First-principles data

monoclinic KPrPdO3 (C2/m) was studied in DFT-r2SCAN, where its mean on site force constant (K) equals 45 N/m, its mean on site force constant (Pr) equals 200 N/m, its mean on site force constant (Pd) equals 322 N/m and its mean on site force constant (O) equals 155 N/m.